vacuum-separated Hf₀.₅Zr₀.₅O₂ (100) slab containing 3 cation planes and constructed from the non-centrosymmetric orthorhombic structure (space group Pca2_1), polar axis: c, ordering: alternate Hf and Zr planes, adsorbates: none
functional: r2SCAN+rVV10
remark: not checked against measurements; it may have no barrier to the lower form; only metastable
tensile surface stress along the 5.04 Å in-plane lattice vector (compression negative): -0.78 N/m
surface stress perpendicular to the 5.04 Å cell edge (tensile positive): 0.04 N/m
unsigned shear surface stress along the cell's 5.04 Å side: 4.06 N/m